DFT results

We ran transition-state theory on HSE06-D3(BJ)//r2SCAN+rVV10 on the reaction RuO4 → RuO4* (in which the surface's Si-N bond parts) at a full inhibitor layer of butanoic acid (bound by nPrCOOH + NH2* → C4H7O2* + NH3; 4.3 per nm²), less one molecule per cell, on amorphous Si3N4 with 4.3×10¹⁴ cm⁻² NH2 and 4.3×10¹⁴ cm⁻² NH (supercell area 1.16 nm², p_gas = 10 Pa) (remark: not checked against measurements; from a constrained structure, not a true saddle; its edge-sharing tetrahedra may be unusually reactive; its electronic state is in doubt; one patch of a glass that a learned potential made; other bonds change too; the slab has a lower form; with estimated vibrations) and found that its common logarithm of the forward reaction rate coefficient (per second, from the adsorbed state) at 250 °C is -20.8.
When decomposition of adsorbed CC(O)CHC(C)O to adsorbed CHC(C)O and adsorbed CCO on the Rh(211) surface is calculated with harmonic transition-state theory on optB88-vdW//rev-vdW-DF2 (remark: the same calculation in rev-vdW-DF2 missed its lab check on barriers), the lg(k_fwd/s⁻¹) at 200 °C is 1.1, the lg(k_fwd/s⁻¹) at 300 °C is 3.5, the lg(k_fwd/s⁻¹) at 400 °C is 5.1 and the log10 of the reverse reaction rate per site in s⁻¹ at unit coverages and 300 °C is 1.9.